First-principles data

At the r2SCAN level, an O atom (bonded to 2 In, 1 Ga and 1 Zn at 2.01 to 2.19 Å) in amorphous InGaZnO4 generated with a cooling rate of 3 K/ps (melt-quench model no. 4, without defects) (remark: such values missed their lab check; a learned potential made the glass) shows a quadrupole coupling C_Q of ¹⁷O of 2.14 MHz and a field-gradient asymmetry η of 0.78. According to r2SCAN with semicore states, an O atom (bonded to 1 In and 2 Ga at 1.80 to 2.19 Å) in amorphous In-Ga-Zn-O (In:Ga:Zn = 2:1:3) (melt-quench model no. 1, without defects) (remark: such values missed their lab check; a learned potential made the glass; the sign means little, as η is near 1) has a quadrupole coupling C_Q of ¹⁷O of 4.33 MHz.